Calculated properties

an O vacancy with added 2 F near the interface of Al2O3 on Al0.25Ga0.75N(0001), 0.8 Å into the amorphous Al2O3 from interface 1, the Ga face, (0001), of Al0.25Ga0.75N against Al2O3 by HSE (remark: one site in one model; not checked against measurements) => binding energy (positive if bound) relative to 2 separate atoms of interstitial F 5.2 Å into the amorphous Al2O3 (Fermi level at the CBM of Al0.25Ga0.75N) -0.96 eV